Within HSE06, Ti2YS (titanium yttrium sulfide) in R3m, #160 is found to have an energy of formation of -0.60 eV per atom.